Formula & Space group & Method & Calculated energy band gap [eV] & expt. \\
\hline
InZnIO6 & P-31c, trigonal & DFT-HSE06 & 2.72 & - \\
potassium tantalate & Pm-3m, cubic & DFT-HSE06 & 3.58 & band gap 3.65 eV (cubic perovskite, 77 K, second of two analyses of same data, Faraday effect) \\
Rh2Al2ZnO7 & R3m, rhombohedral & DFT-r2SCAN & 2.03 & - \\
As4XeKrO6 & P1, triclinic & DFT-HSE06 & 5.59 & - \\
AlAsO3 & R-3 & HSE06+D3 & 5.09 & - \\
BeScSi & I4_1md, tetragonal & DFT-r2SCAN & 0.00 & - \\
Al2Mg3O6 & C2/m, monoclinic & DFT-HSE06 & 6.93 & - \\
ZrOI2 & R3m, rhombohedral & r²SCAN+rVV10 & 1.07 & - \\